{"compound": "Ag₃H₂F", "space_group": "Immm, No. 71", "system": "at p = 1.5 GPa", "method": "TASK", "DOS near EF (about ±0.2 eV) [states/eV per atom]": 0.046}
{"compound": "HfSc3Ir2", "space_group": "Fmm2", "method": "HSE06", "DOS near EF (about ±0.2 eV) [states/eV per atom]": 0.822, "shear modulus (VRH average) [GPa]": 22.82, "E_Hill [GPa]": 64.48, "Poisson's ratio (Voigt–Reuss–Hill average)": 0.413, "speed of sound (longitudinal, polycrystalline) [km s⁻¹]": 4.005, "polycrystalline shear wave velocity [km s⁻¹]": 1.544}
{"compound": "LaCu intermetallic", "space_group": "Cmcm, No. 63", "method": "HSE06", "DOS near EF (about ±0.2 eV) [states/eV per atom]": 0.631, "mean Fermi velocity ⟨vF⟩ [10⁵ m/s]": 3.174}
{"compound": "CaRhNiPb₂ intermetallic", "space_group": "I-4m2, No. 119", "method": "HSE06", "DOS near EF (about ±0.2 eV) [states/eV per atom]": 0.468}
{"compound": "SrZn₂AgGa intermetallic", "space_group": "I4mm, No. 107", "method": "HSEsol", "DOS near EF (about ±0.2 eV) [states/eV per atom]": 0.433}
{"compound": "AlPtNiZn intermetallic", "space_group": "I-4m2, No. 119", "method": "v2-sregTM", "DOS near EF (about ±0.2 eV) [states/eV per atom]": 0.319, "mean Fermi velocity ⟨vF⟩ [10⁵ m/s]": 7.500}
{"compound": "Ru2AlSi", "space_group": "Fm-3m", "system": "+1% uniaxial strain along [110], other dimensions held", "method": "r²SCAN", "DOS near EF (about ±0.2 eV) [states/eV per atom]": 0.395, "mean Fermi velocity ⟨vF⟩ [10⁵ m/s]": 6.591, "total energy per atom referenced to zero strain [meV atom⁻¹]": 1.691, "σ (uniaxial, tension positive) [GPa]": 4.215}
{"compound": "ScHfMo₄ intermetallic", "space_group": "F-43m, No. 216", "system": "at p = 5 GPa", "method": "LDA", "DOS near EF (about ±0.2 eV) [states/eV per atom]": 0.703}
{"compound": "Si₃Sn", "space_group": "Pm-3m, No. 221", "method": "vdW-DF3-opt1", "remark": "doubtful", "DOS near EF (about ±0.2 eV) [states/eV per atom]": 0.411}
{"compound": "ThCr2Si2-type Co₂SrSi₂", "method": "PBEsol", "DOS near EF (about ±0.2 eV) [states/eV per atom]": 0.441}
{"compound": "Ti2InC", "space_group": "P63/mmc", "system": "+1.2% biaxial strain in the (10-10) plane", "method": "rev-vdW-DF2", "DOS near EF (about ±0.2 eV) [states/eV per atom]": 0.327}
{"compound": "Nb₃MoRu₂ intermetallic", "space_group": "Cmmm, No. 65", "system": "-1.5% isotropic strain within the (001) plane", "method": "PBEsol", "DOS near EF (about ±0.2 eV) [states/eV per atom]": 0.724, "total energy per atom referenced to zero strain [meV atom⁻¹]": 8.323, "average in-plane stress (σxx + σyy)/2 (tensile > 0) [GPa]": -5.535}